Computed values

DFT (PBEsol) gives the band of the rock of CH3 bonded to Si (mixed with the wag of SiH2 bonded to C and Ge; the higher in wavenumber of 2 such; 2 modes per cell) at the reacting site after the step SiH3CH3(g) → SiH2CH3* + H* (at the two atoms of one dimer (bare Ge and bare Ge)) on (2×1) Si(001) with H termination everywhere else (2.4 nm² cell) (remark: not checked against measurements; the product may have lower forms) an IR intensity per cell from the dynamic dipole normal to the surface of 100 km/mol. transition-state theory with Eckart tunneling on r²SCAN-D4//ωB97X-D3(BJ) predicts that the gas-phase protolysis AlH(CH3)2 + CH3OH → Al(CH3O)(CH3)2 + H2 (remark: the same calculation in ωB97M-V missed its lab check on rates; overstated, as the saddle lies below the reactants) has a base-10 logarithm of the limiting high-pressure rate constant k∞ in cm³ molecule⁻¹ s⁻¹ at 100 °C of -9.3, a base-10 logarithm of the limiting high-pressure rate constant k∞ in cm³ molecule⁻¹ s⁻¹ at 200 °C of -9.4, a base-10 logarithm of the limiting high-pressure rate constant k∞ in cm³ molecule⁻¹ s⁻¹ at 300 °C of -9.7 and a base-10 logarithm of the limiting high-pressure rate constant k∞ in cm³ molecule⁻¹ s⁻¹ at 400 °C of -10.2. ωB97X-D3(BJ) predicts that the gas-phase oxidative addition Rh(C2H4)Cp + SiH2Cl2 → RhH(SiHCl2)(C2H4)Cp has a Si···H distance for the cleaved bond in the product of 2.17 Å, a product Mayer bond order for the broken silicon–hydrogen bond of 0.20, a distance between the newly bonded Rh and Si atoms in the product of 2.25 Å, a Mayer bond order of the product's new rhodium–silicon bond of 0.86, a distance between the newly bonded Rh and H atoms in the product of 1.56 Å and a Mayer bond order of the product's new rhodium–hydrogen bond of 0.71. PBEsol on r²SCAN geometries gives an added Ir atom in a-Ru37Ta37N26 (relaxed from the largest voids, mean over sites) (remark: not checked against measurements; a learned potential made the glass) a dissolution energy relative to bulk Ir of 0.93 eV. r²SCAN+rVV10 predicts that magnesium- and hafnium-codoped wurtzite Al0.67Sc0.33N, with 2.08% and 2.08% of cation sites occupied, respectively (stress-free, one quasi-random Al30Sc16HfMgN48 cell) has an average Z*_Born(Hf) for directions perpendicular to c of 3.66 e, an average Born effective charge of Hf along the c axis of 4.46 e, an average Z*_Born(N) for directions perpendicular to c of -2.76 e and an average Born effective charge of N along the c axis of -2.95 e. r²SCAN on r²SCAN+rVV10 geometries gives an In atom (bonded to 3 C, and to 3 Cu of the surface) of intact adsorbed InMe3 on bare Cu(111) slab (coverage 1.14 per nm²) (remark: at best metastable, as a reacted form is lower) an In Bader charge (ground state) of 1.05 e, an In Bader charge (core-hole state, incl. hole charge) of 1.22 e and a Bader electron gain ΔN of the adsorbate in response to core ionization (overestimates the transferred charge) of 0.70. scalar-relativistic ωB97M-V gives the isolated neutral Cl–Zr diatomic system (lowest electronic state found, relative to the separate atoms) (remark: not checked against measurements) a V(r = 0.6 Å) of 728.8 eV, a V(r = 0.7 Å) of 454.9 eV, a V(r = 0.8 Å) of 293.8 eV, a V(r = 0.9 Å) of 190.2 eV, a V(r = 1 Å) of 123.2 eV and a V(r = 1.1 Å) of 80.03 eV. r²SCAN-D4//ωB97X-D3(BJ) predicts that the gas-phase dissociative ionization e⁻ + Mo(CO)(CNMe) → Mo(CNMe)⁺ + CO + 2 e⁻ (CNMe: methyl isocyanide) (remark: not checked against measurements; a ground state's spin is unsure) has an Eth (thermochemical, 0 K) of 7.36 eV. r²SCAN on rescaled RPBE geometries gives C trapped at a vacancy in Co in Fm-3m (ferromagnetic, C next to 5 Co, including the vacancy's formation, C taken from CH4 with release of H2) (remark: not checked against measurements; this functional tends to overestimate metals' moments) an energy of solution ΔE_sol (ZPE not included) of 4.31 eV and a dissolution energy with RPBE zero-point correction of 3.74 eV. harmonic transition-state theory on optB88-vdW//rev-vdW-DF2 gives Al–acac bond scission (Al(acac)(CH3)2* → Al(CH3)2* + acac*) over Al/Sc-terminated Al3Sc(111) (acac: acetylacetonate) (remark: the same calculation in rev-vdW-DF2 missed its lab check on barriers; an earlier saddle may be higher) a log10 of the forward rate coefficient in s⁻¹ at 200 °C of 9.0, a log10 of the forward rate coefficient in s⁻¹ at 300 °C of 9.7, a log10 of the forward rate coefficient in s⁻¹ at 400 °C of 10.2, a 300 °C reverse rate constant per site at unit coverages, log10(k/s⁻¹) of 9.3 and a reactive sticking coefficient at 300 °C (log10) of 0.0. scalar-relativistic PBE0 gives the isolated neutral Pd–Lu diatomic system (lowest electronic state found, relative to the separate atoms) (remark: not checked against measurements) a V(r = 0.35 Å) of 10816.4 eV, a V(r = 0.4 Å) of 7383.5 eV, a V(r = 0.45 Å) of 5131.5 eV, a V(r = 0.5 Å) of 3595.1 eV, a V(r = 0.6 Å) of 1901.4 eV and a V(r = 0.7 Å) of 1076.3 eV. CCSD(T)//PBE0-D3(BJ) gives the gas-phase reaction Al(CH3CH(CH2)CH3)Br2 → AlHBr2 + CH3C(CH2)CH3 (remark: the same calculation in ωB97M-V missed its lab check) a reaction enthalpy at 298 K of 112.0 kJ/mol.